Within r2SCAN, CsRb2NbSe3Te (Cm) is found to have an average distance d_avg from Rb to the 13 nearest atoms of 4.091 Å and an average distance d_avg from Cs to the 13 nearest atoms of 4.105 Å.